Calculated properties

formula & case & functional & remark & net growth per cycle (GPC) of Pt at 100 °C [atoms/nm²] & net growth per cycle (GPC) of Si at 100 °C [atoms/nm²] \\
\hline
thermal ALD of PtSi on Si-terminated PtSi(011) (b < a < c setting) using Pt(CH$_{3}$)$_{2}$(CO)$_{2}$ followed by SiH$_{3}$CH$_{3}$ & doses: 10 Pa for 2 s then 100 Pa for 10 s, with 5 s purges & a mean-field microkinetic model on optB88-vdW//rev-vdW-DF2 (worse than guessing on published processes) & this model missed its lab check; growth from the precursor alone may be false; the model has no sink for the precursor's carbon, so any that stays limits growth; saturation is unsure, as dense layers rebuild the surface; no growth of PtSi, with solid C favoured; that may be false, as this functional puts deposition too far uphill & 0.00 & 0.00 \\